DFT results

PW91 gives the (001) surface of B20 CoSi (P213) (6.6 Å film) a work function of 4.61 eV. When CoSi (P213) is measured, the work function is 4.87 eV (polycrystal).
PBEsol gives the (11-20) face of WC-type MoP (6.4 Å film) a work function of 4.61 eV.
BLYP predicts that the (110) face of Ni2AgSn (Fm-3m, cubic) (8.6 Å film) has a work function of 4.13 eV.
LDA gives the (100) surface of Co2Sb (P4/nmm) (7.4 Å film) a work function of 4.56 eV.